First-principles data

When VMoWReSe<sub>8</sub> (Pmm2) is calculated with HSEsol+SOC, the DOS within ~0.4 eV of E<sub>F</sub> is 0.293 states/eV per atom.

We ran PBE+U on Ag<sub>2</sub>Ni<sub>3</sub>TaO<sub>8</sub> (R-3m) and found that its a-axis length is 6.269 angstrom and its unit-cell edge length c is 15.05 angstrom.

We ran rVV10 on As4SeS2 (R-3m) and found that its formation energy is -0.1 eV/atom.

We ran HSE06 on Sr<sub>2</sub>Cu<sub>2</sub>MgO<sub>2</sub>Se<sub>2</sub> (I4/mmm) and found that its computed lowest direct bandgap is 2.400 eV and its hole eff. mass (directional harmonic avg.) is 0.603 m_0.